In7Ir2La (I4/mmm); r2SCAN; mean Bader charge (La): 1.26 e; mean Bader charge (Ir): -1.36 e; mean Bader charge (In): 0.21 e